Calculated properties

CaIrP (space group P-6m2) was studied in HSE12s, where its calculated E_gap equals 0.00 eV. hexagonal Mn3Ge (space group P63/mmc) was studied in HISS (remark: doubtful), where its volume per atom equals 17.2 Å^3/atom.